Formula & Case & Theory & Remark & Result \\
\hline
amorphous HfO$_{2}$ with 6.7×10¹⁴ OH/cm² & reaction HfCl4 → HfCl3* + Cl* at a full inhibitor layer of benzotriazole (bound by benzotriazole + OH* → C6H4N3* + H2O; 4.2 per nm²), less one molecule per cell,, A = 1.19 nm² per cell & ωB97M-V//r²SCAN+rVV10 & not checked against measurements; from a constrained structure, not a true saddle; one patch of a glass that a learned potential made; the top may be a constrained point on the way into the layer & apparent activation energy relative to the separated reactants -0.49 eV; shift of the transition-state energy by the inhibitor, inhibited less uninhibited surface, each at its best site 2.06 eV \\
methylated amorphous SiO2 (a model of SiOCH), with 2.8 Si-CH3 and 1.4 OH per nm², carrying the product of O-H* + Mo(PhEt)2 → O-Mo(PhEt)(PhEt·H)* & H2 adsorbed, surface cell area 1.45 nm², p = 10 Pa & transition-state theory on HSE06-D3(BJ)//r²SCAN+rVV10 & not checked against measurements; one patch of a glass that a learned potential made; the precursor's own reaction is doubtful; the slab may have a lower form & log10(equilibrium coverage) of the molecularly adsorbed species at 250 °C, as a fraction of sites and with reactions neglected -7.7 \\
clean Cu(111) & reaction AlEt3 → AlEt2* + Et* (AlEt3 = triethylaluminium) at a full inhibitor layer of aniline (bound by aniline → C6H6N* + ½ H2; 5.4 per nm²), A = 1.48 nm² per cell & rev-vdW-DF2//r²SCAN+rVV10 & not checked against measurements; a structure isn't fully relaxed; a surface atom is drawn up, over an unknown barrier; an inhibitor lifts off the surface, over an unknown barrier; from a constrained structure, not a true saddle; includes a rearrangement of the surface; the inhibitors move aside, over an unknown barrier & apparent activation energy relative to the separated reactants 3.57 eV; barrier height measured from the adsorbed state 4.06 eV; shift of the transition-state energy by the inhibitor, inhibited less uninhibited surface, each at its best site 4.43 eV \\
clean Mo(110) surface versus an a-SiO$_{2}$ surface with 4.1 OH groups per nm² & initial uptake of dicarbonyl(cyclopentadienyl)cobalt with no inhibitor, gas-phase precursor at a pressure of 10 Pa & transition-state theory on optB88-vdW//r²SCAN+rVV10 (no better than guessing on published processes) & r2SCAN+rVV10 missed its lab check on sticking probabilities; first steps on ideal surfaces, not a film's selectivity; one patch of a glass that a learned potential made; the slab has a lower form; this approach missed its lab check on selectivity; uptake on Mo(110) may be too high; uptake on SiO2 may be too low & log10 of the uptake rate ratio of Mo(110) to SiO$_{2}$ at 150 °C 14.1; log10 of the uptake rate ratio of Mo(110) to SiO$_{2}$ at 250 °C 12.3; log10 of the uptake rate ratio of Mo(110) to SiO$_{2}$ at 350 °C 11.0 \\
clean W(110) & reaction [C6H5FN]* + MoCl5 → Cl* + [C6H5FN]MoCl4* at a full inhibitor layer of FC6H4NH2 (bound by FC6H4NH2 → C6H5NF* + ½ H2; 2.7 per nm²), surface cell area 1.48 nm², p = 10 Pa & transition-state theory on rev-vdW-DF2//r²SCAN+rVV10 & not checked against measurements; each molecule is taken to wait as the bound ion; from a constrained structure, not a true saddle; with estimated vibrations & log10(k_−1/s⁻¹) for the reverse step at 400 °C 4.3 \\
clean Co(0001) & reaction CCTBA → Co2(CO)5(C6H10)* + CO* (CCTBA = dicobalt hexacarbonyl tert-butylacetylene), A = 1.47 nm² per cell & rev-vdW-DF2//r²SCAN+rVV10 & r2SCAN+rVV10 missed its lab check on barriers; from a constrained structure, not a true saddle & barrier height measured from the adsorbed state 0.36 eV; apparent activation energy relative to the separated reactants -4.02 eV \\
clean Ru(0001) & reaction [C4H9Si]H* + Ru(EtCp)2 → [C4H9Si]Ru(EtCp)* + EtCpH (Ru(EtCp)2 = bis(ethylcyclopentadienyl)ruthenium) at a full inhibitor layer of butylsilane (bound by SiH3(nBu) → SiC4H10* + H2; 6.3 per nm²), A = 1.57 nm² per cell & rev-vdW-DF2//r²SCAN+rVV10 & not checked against measurements; from a constrained structure, not a true saddle; the reference layer relaxed to a lower form & apparent activation energy relative to the separated reactants 10.46 eV; barrier height measured from the adsorbed state 11.09 eV \\
amorphous Al$_{2}$O$_{3}$ with 7.2×10¹⁴ OH/cm² & MoO2Cl2 adsorbed on a full inhibitor layer of trimethoxy(phenyl)silane (bound by SiPh(OMe)3 + H* → SiC8H11O2* + CH4O; 1.8 per nm²), surface cell area 1.11 nm², p = 10 Pa & transition-state theory on HSE06-D3(BJ)//r²SCAN+rVV10 & not checked against measurements; one patch of a glass that a learned potential made; the slab has a lower form; with estimated vibrations & log10(equilibrium coverage) of the molecularly adsorbed species at 400 °C, as a fraction of sites and with reactions neglected -7.7 \\
OH-terminated wz-CoO(0001), 5.7 bridge-bonded OH per nm², a model for cobalt's native oxide & reaction MoO2Cl2 → MoO2Cl* + Cl* at a full inhibitor layer of 3-hexyne (bound by hexyne + H* → C6H11*; 2.8 per nm²), less one molecule per cell,, surface cell area 1.40 nm², p = 10 Pa & transition-state theory on r²SCAN+rVV10 & not checked against measurements; a lower path may exist; a surface atom is drawn up, over an unknown barrier; from a constrained structure, not a true saddle; the rate leaves out the wait in a deeper state, so may be far too fast; the reference layer relaxed to a lower form; the top may be a constrained point on the way into the layer; with estimated vibrations & log10 of the prefactor of the reaction from the adsorbed state in s⁻¹ at 400 °C 13.6; log10 of the rate constant from the adsorbed state in s⁻¹ at 400 °C -2.5 \\
hydroxylated hexagonal La2O3(0001), with 10.0 OH per nm² & bis(ethylcyclopentadienyl)ruthenium adsorbed on a full inhibitor layer of aniline (bound by aniline + OH* → C6H6N* + H2O; 3.3 per nm²), 1.20 nm² cell & transition-state theory on rev-vdW-DF2//r²SCAN+rVV10 & not checked against measurements; the slab has a lower form; the surface has many forms, and lower ones may exist; with estimated vibrations & Arrhenius activation energy of molecular desorption at 250 °C 0.58 eV; 150 °C rate constant for desorption as the intact molecule, as log10(k/s⁻¹) 11.3; 250 °C rate constant for desorption as the intact molecule, as log10(k/s⁻¹) 12.6 \\
bare TiN(100) surface & bis(ethylcyclopentadienyl)ruthenium adsorbed on a full inhibitor layer of phenylphosphonic acid (bound by PhPO3H2 → PC6H6O3* + ½ H2; 4.5 per nm²), A = 1.78 nm² per cell & transition-state theory on optB88-vdW//r²SCAN+rVV10 & not checked against measurements; its electronic state is in doubt; with estimated vibrations & Arrhenius activation energy of molecular desorption at 250 °C 0.86 eV; 150 °C rate constant for desorption as the intact molecule, as log10(k/s⁻¹) 8.0; 250 °C rate constant for desorption as the intact molecule, as log10(k/s⁻¹) 10.0; 350 °C rate constant for desorption as the intact molecule, as log10(k/s⁻¹) 11.3 \\
amorphous WO3 with 4.1 OH per nm² (a model of tungsten's native oxide), carrying the product of O-H* + Mo(cht)(CO)3 → O-Mo(CO)3(cht·H)* & reaction Mo(CO)3(cht·H)* + H2 → MoH(CO)3* + cht·H2, surface cell area 1.46 nm², p = 10 Pa & transition-state theory on optB88-vdW//r²SCAN+rVV10 & not checked against measurements; a higher saddle may lie on the way; one patch of a glass that a learned potential made; other bonds change too; the precursor's own reaction is doubtful & log10(k_−1/s⁻¹) for the reverse step at 250 °C 1.0 \\
a-Si$_{3}$N$_{4}$ slab terminated by NH$_{2}$ (4.3 nm⁻²) and NH (4.3 nm⁻²) & reaction N-H* + MoCl5 → N-MoCl4* + HCl at a full inhibitor layer of phenol (bound by phenol → C6H5O* + H*; 1.7 per nm²), less one molecule per cell,, A = 1.16 nm² per cell & optB88-vdW//r²SCAN+rVV10 & not checked against measurements; its edge-sharing tetrahedra may be unusually reactive; one patch of a glass that a learned potential made; the slab has a lower form & apparent activation energy relative to the separated reactants -1.06 eV; shift of the transition-state energy by the inhibitor, inhibited less uninhibited surface, each at its best site -0.04 eV; E(adsorbed products) − E(separated reactants) -1.36 eV; reaction energy to the fully separated products, referenced to the separated reactants -1.01 eV \\
a-MoO$_{3}$ with 4.1 OH/nm² (Mo native oxide model) & reaction O-[C4H12NSi]* + HfCl4 → O-HfCl3* + [C4H12NSi]Cl at a full inhibitor layer of bis(dimethylamino)dimethylsilane (bound by SiMe2(NMe2)2 + H* → SiC4H12N* + C2H7N; 2.0 per nm²), surface cell area 1.46 nm², p = 10 Pa & transition-state theory on r²SCAN+rVV10 & not checked against measurements; an unconfirmed saddle; one patch of a glass that a learned potential made; with estimated vibrations & log10 of the prefactor of the reaction from the adsorbed state in s⁻¹ at 250 °C 13.1; log10 of the rate constant from the adsorbed state in s⁻¹ at 250 °C 1.4 \\
Cu2O(100) with 5.6 bridging OH per nm² (a model of copper's native oxide), carrying the product of Ru(cymene)(chd) → C16H21Ru* + H* (by C-H scission, and then H2O leaves to the gas, taking the surface's OH with it) & reaction Ru(cymene)(C6H7)* + H2 → RuH(C6H7)(cymene·H)*, A = 1.43 nm² per cell & r²SCAN+rVV10 & not checked against measurements; a lower path may exist; the precursor's own reaction is doubtful & barrier height measured from the adsorbed state 1.53 eV; apparent activation energy relative to the separated reactants 1.44 eV \\
bare WC(0001) with W termination & reaction HfCp(NMe2)3 → Hf(C5H5)(NMe2)2* + NMe2* (HfCp(NMe2)3 = (cyclopentadienyl)tris(dimethylamido)hafnium), A = 0.88 nm² per cell & optB88-vdW//r²SCAN+rVV10 & not checked against measurements & E(adsorbed products) − E(separated reactants) -2.34 eV \\
bare β-Mo2N(001) & reaction SiMe3(NMe2) → SiMe3* + NMe2* (SiMe3(NMe2) = (dimethylamino)trimethylsilane), 1.44 nm² cell & r²SCAN+rVV10 & this method missed its lab check on barriers; r2SCAN+rVV10's magnetism here may be an artefact; the path was followed in a higher electronic state; the slab has a lower form & barrier height measured from the adsorbed state 0.98 eV; apparent activation energy relative to the separated reactants -0.65 eV \\
clean (001) surface of C54-TiSi$_{2}$ & reaction C3H9Si* → CH3* + C2H6Si* at a full inhibitor layer of (dimethylamino)trimethylsilane (bound by SiMe3(NMe2) → SiC3H9* + C2H6N*; 1.3 per nm²), A = 1.57 nm² per cell & r²SCAN+rVV10 & the slab has a lower form & Si–C separation at the saddle point for the bond that breaks 2.81 angstrom; lower limit of the transition-state imaginary frequency 147 cm-1; zero-point vibrational energy correction to the reaction barrier -0.08 eV \\
clean Mo(110) & Mo(CO)6 adsorbed on a full inhibitor layer of octylphosphonic acid (bound by OctPO3H2 → PC8H18O3* + ½ H2; 5.9 per nm²), less one molecule per cell,, surface cell area 1.54 nm², p = 10 Pa & transition-state theory on rev-vdW-DF2//r²SCAN+rVV10 & not checked against measurements; the reference layer relaxed to a lower form; with estimated vibrations & log10(equilibrium coverage) of the molecularly adsorbed species at 250 °C, as a fraction of sites and with reactions neglected -8.5 \\
silicon (100) surface, 2×1 dimer reconstruction, with one chlorine atom on each dimer atom & reaction Cl* + Si3H8 → H* + SiH(SiH3)2Cl, surface cell area 1.18 nm², p = 10 Pa & transition-state theory on rev-vdW-DF2//r²SCAN+rVV10 & this method missed its lab check on sticking probabilities; with estimated vibrations & Arrhenius E$_{a}$ of the reaction from the adsorbed state at 250 °C 1.50 eV; log10 of the rate constant from the adsorbed state in s⁻¹ at 250 °C -3.2; log10(k_−1/s⁻¹) for the reverse step at 250 °C -2.1; log10 of the reactive sticking probability at 250 °C -17.3 \\
amorphous TiO2 with 4.1 OH per nm², carrying the product of O-H* + Mo(MeCp)(CO)2(NO) → O-Mo(CO)2(NO)* + MeCpH & reaction Mo(CO)2(NO)* + H2 → MoH(CO)2(NO)* + H* (with that H on an atom that held the fragment), surface cell area 1.46 nm², p = 10 Pa & transition-state theory on rev-vdW-DF2//r²SCAN+rVV10 & not checked against measurements; one patch of a glass that a learned potential made; the product can fall back, so it assumes a further step that takes 1 s; with estimated vibrations & log₁₀ of the net reaction rate per surface site (s⁻¹) at 150 °C, side reactions ignored -9.7; log₁₀ of the net reaction rate per surface site (s⁻¹) at 250 °C, side reactions ignored -9.8; log₁₀ of the net reaction rate per surface site (s⁻¹) at 350 °C, side reactions ignored -9.9; log₁₀ of the net reaction rate per surface site (s⁻¹) at 450 °C, side reactions ignored -10.0 \\